Simulation summary

bare W(110) versus amorphous Al2O3 with 7.2 OH per nm², initial uptake of tetrakis(dimethylamido)hafnium after the inhibitor acetic acid (100 Pa; a layer with a one-molecule gap in each cell wherever it stays), precursor at 10 Pa by transition-state theory on r²SCAN+rVV10 (no better than guessing on published processes) (remark: this method missed its lab check on sticking probabilities; first steps on ideal surfaces, not a film's selectivity; one patch of a glass that a learned potential made; the slab has a lower form; this approach missed its lab check on selectivity; uptake on Al2O3 may be too low; uptake on W(110) is rough) → log10 of the uptake rate ratio of W(110) to Al<sub>2</sub>O<sub>3</sub> at 150 °C -9.9, log10 of the uptake rate ratio of W(110) to Al<sub>2</sub>O<sub>3</sub> at 250 °C -8.0